the conversion of adsorbed CH3C(C)CHC(CH3)CHO and adsorbed oxygen into adsorbed CH3C(C)CHC(CH3)CO and adsorbed OH on Ru(0001) was studied in optB88-vdW//rev-vdW-DF2 (remark: not checked against measurements), where its reaction energy at infinite separation of the adsorbed species equals 0.10 eV.
the reaction Al(acac)(CH3)* → Al(acac)* + CH3* on Mo(111) (acac: acetylacetonate) was studied in optB88-vdW//rev-vdW-DF2 (remark: this method puts whole depositions too far uphill), where its reaction energy at infinite separation of the adsorbed species equals 0.16 eV.